{"compound": "bare Si(100), with buckled dimers (p(2×2))", "system": "band of the umbrella of CH3 bonded to N (4 modes per cell) at the reacting site after the step Hf(NEtMe)4 → Hf(NEtMe)3* + NEtMe*, 1.2 nm² cell", "method": "rev-vdW-DF2", "remark": "not checked against measurements; the product may have lower forms", "infrared intensity (per cell, field normal to the surface) [km/mol]": 0.8}
{"compound": "α-quartz SiO2(0001) with 9.7 geminal silanols per nm²", "system": "band of the bend of OH bonded to Si (the higher in wavenumber of 2 such; 7 modes per cell), simulation cell of 1.4 nm²", "method": "PBEsol", "remark": "not checked against measurements", "infrared intensity (per cell, field normal to the surface) [km/mol]": 4.1}